Q: What does RPBE//rev-vdW-DF2 give for CH$_3$CHOH on Ir(111) with 1.9 hfac nm⁻² preadsorbed (1.61 nm² cell, hfac: hexafluoroacetylacetonate) (remark: the same calculation in rev-vdW-DF2 missed its lab check on clean surfaces)?
A: The formation energy relative to CH$_4$(g), H$_2$O(g) and H$_2$(g) is 3.01 eV.